First-principles data

| Crystal | Case | Functional | Shortest bond of Al (at its best place at the wall) [Å] | Bader charge of Al (at its best place at the wall) [e] | Shortest bond of Al (in its preferred domain) [Å] | Bader charge of Al (in its preferred domain) [e] |
|---|---|---|---|---|---|---|
| complex of one Hf-site Al dopant and one O vacancy at the (011)-oriented head-to-tail 90° domain wall of polar orthorhombic Hf0.5Zr0.5O2 (Pca21) | a twin that exchanges b and c, by the operation (a,c,b), cations ordered in planes that alternate along a, charge +1, defect at (0, 0, 0) and (0.25, -0.25, -0.25) of the non-polar parent's cell, 3-fold O site, one defect per 75 Å² of wall | r²SCAN+rVV10 | 1.80 | 2.58 | 1.86 | 2.59 |
| Al in place of Zr paired with a vacancy of O at the 180° domain wall on (010) in polar orthorhombic (Pca21) ZrO2 | with the tetragonal pattern reversed and the polar layers in register, which is locally Pbca, charge +1, defect at (0, 0, 0) and (0.25, -0.25, -0.25) of the non-polar parent's cell, 3-fold O site, one defect per 54 Å² of wall | r²SCAN+rVV10 | 1.90 | 2.59 | 1.90 | 2.59 |